| Formula | System | Functional | Remark | Total energy relative to the ferroelectric orthorhombic (Pca2_1) film [meV per formula unit] |
|---|---|---|---|---|
| Pca2₁ HfO<sub>2</sub> | clamped to the polar phase's (011) plane at +1% biaxial strain, in its own lowest orientation | DFT (r2SCAN) | not checked against measurements | 0.0 |
| Si-doped tetragonal HfO<sub>2</sub> (P42/nmc) with 6.25% of the cation sites substituted | clamped to the polar phase's (001) plane at +1% biaxial strain, in its own lowest orientation, one quasi-random Hf30Si2O64 cell | DFT (PBEsol) | the same calculation in r2SCAN+rVV10 missed its lab check; the polar phase is strongly distorted; the tetragonal cell is distorted, and is tetragonal only on average | -15.5 |
| charge-compensated Sr-doped tetragonal ZrO<sub>2</sub> (P42/nmc) with Sr on 3.12% of cation sites and vacancies on 1.56% of O sites | clamped to the polar phase's (001) plane at -1% biaxial strain, in its own lowest orientation, one quasi-random Zr31SrO63 cell | HSE06 on r²SCAN+rVV10 geometries | the same calculation in r2SCAN+rVV10 missed its lab check | 24.1 |
| polar orthorhombic Hf<sub>0.5</sub>Zr<sub>0.5</sub>O<sub>2</sub> (space group 29) with cation-site Mg at 3.12% and compensating O vacancies on 1.56% of the O sublattice | clamped to the polar phase's (111) plane at -1% biaxial strain, in its own lowest orientation, one quasi-random Zr16Hf15MgO63 cell | HSE06 on r²SCAN+rVV10 geometries | not checked against measurements | 0.0 |
| Pca2₁ Hf<sub>0.5</sub>Zr<sub>0.5</sub>O<sub>2</sub> with 6.25% Ce on the cation sites | clamped to the polar phase's (111) plane at +1% biaxial strain, in its own lowest orientation, one quasi-random Hf15Zr15Ce2O64 cell | HSE06 on r²SCAN+rVV10 geometries | not checked against measurements | 0.0 |
| Ca:ZrO<sub>2</sub> in the antipolar Pbca phase, 3.12 cation% Ca, with compensating V_O on 1.56% of O sites | clamped to the polar phase's (001) plane at -3% biaxial strain, in its own lowest orientation, one quasi-random Zr31CaO63 cell | DFT (PBEsol) | not checked against measurements | -78.4 |